Computed values

- Cu3TeS3Cl (R3m), biaxial ε∥ = -1.6%, (10-10) plane: PBE+D3(BJ) conduction-band effective mass 0.35 mₑ
- scheelite-type NaO4I, biaxial ε∥ = -3%, (001) plane: optB88-vdW conduction-band effective mass 0.49 mₑ